{"compound": "V4Mo3", "space_group": "R-3m", "system": "(0001) surface, 12.4 Å film", "method": "r2SCAN", "work function [eV]": 3.88}
{"compound": "Ba3Zn2P4", "space_group": "C2/m", "system": "(010) surface plane, 6.5 Å film", "method": "r2SCAN", "surface energy per unit area [J/m^2]": 0.79}
{"compound": "HfRuSi", "space_group": "Pnma", "system": "(010) surface plane, 6.1 Å film", "method": "PET-OMAD-S (machine-learned potential)", "surface energy per unit area [J/m^2]": 2.56}
{"compound": "Pd3CuZn", "space_group": "Cmcm", "method": "MACE-MPA-0 (machine-learned potential)", "ΔEf [eV atom⁻¹]": -0.32}